First-principles data

PBEsol run on LiSe₂Yb (R3̄m, rhombohedral), on the lattice of LiYbS2 finished: C13 = 56.76 GPa, C33 = 125.8 GPa, C44 = 49.80 GPa, Poisson's ratio (Voigt–Reuss–Hill average) = 0.265, longitudinal wave speed cL in a polycrystal = 4.452 km s⁻¹, polycrystalline transverse sound velocity = 2.516 km s⁻¹
r2SCAN+D3(BJ) run on TlGeS3 (P-31m) finished: C13 = 9.38 GPa, C33 = 33.14 GPa, C44 = 6.44 GPa, Poisson's ratio (Voigt–Reuss–Hill average) = 0.292